Calculated properties

NiSeS (No. 74)
functional: r²SCAN+rVV10, quasi-harmonic to first order
average linear thermal expansion coefficient at 300 K (dispersion-corrected r2SCAN): 4.7 ×10⁻⁶ K⁻¹
mean α_L (r²SCAN, 300–1000 K): 4.9 ×10⁻⁶ K⁻¹
average Grüneisen parameter at 300 K (r2SCAN): 0.40
constant-volume thermal pressure coefficient at 300 K from the r2SCAN functional: 0.82 MPa/K